First-principles data

r2SCAN run on beta-brass (CuZn) finished: reflectivity for light of wavelength 450 nm = 37 %, reflectivity for light of wavelength 550 nm = 92 %, reflectivity for light of wavelength 633 nm = 96 %, reflectivity for light of wavelength 650 nm = 96 %
r2SCAN run on cubic TiCu2Au in F-43m, no. 216 finished: reflectivity for light of wavelength 450 nm = 49 %, reflectivity for light of wavelength 550 nm = 43 %, reflectivity for light of wavelength 633 nm = 51 %, reflectivity for light of wavelength 650 nm = 53 %
r2SCAN run on MgGa5 in Cm finished: reflectivity for light of wavelength 450 nm = 90 %, reflectivity for light of wavelength 550 nm = 89 %, reflectivity for light of wavelength 633 nm = 88 %, reflectivity for light of wavelength 650 nm = 88 %
r2SCAN run on Pd4Sb in Cmmm finished: reflectivity for light of wavelength 450 nm = 54 %, reflectivity for light of wavelength 550 nm = 56 %, reflectivity for light of wavelength 633 nm = 57 %, reflectivity for light of wavelength 650 nm = 58 %
r2SCAN run on Fe2TiAl in P4/mmm finished: reflectivity for light of wavelength 450 nm = 50 %, reflectivity for light of wavelength 550 nm = 50 %, reflectivity for light of wavelength 633 nm = 49 %, reflectivity for light of wavelength 650 nm = 50 %
r2SCAN run on tetragonal Ca2MgPd5Zn2 in P4/mbm, no. 127 finished: reflectivity for light of wavelength 450 nm = 57 %, reflectivity for light of wavelength 550 nm = 54 %, reflectivity for light of wavelength 633 nm = 63 %, reflectivity for light of wavelength 650 nm = 64 %
r2SCAN+rVV10 run on tetragonal Sb3O2S3 in I4/mmm, no. 139 finished: reflectivity for light of wavelength 450 nm = 33 %, reflectivity for light of wavelength 550 nm = 43 %, reflectivity for light of wavelength 633 nm = 48 %, reflectivity for light of wavelength 650 nm = 50 %
r2SCAN+rVV10 run on monoclinic La6P2SeS3 in C2/m, no. 12 finished: reflectivity for light of wavelength 450 nm = 24 %, reflectivity for light of wavelength 550 nm = 13 %, reflectivity for light of wavelength 633 nm = 6 %, reflectivity for light of wavelength 650 nm = 6 %